Formula & Space group & Method & Enthalpy of formation [eV atom⁻¹] \\
\hline
trigonal Rb$_2$Sn$_2$SbAs & No. 156 & r2SCAN+rVV10 & -0.45 \\
Na3Co(AsO4)(CO3) & P21 & r2SCAN+U & -1.81 \\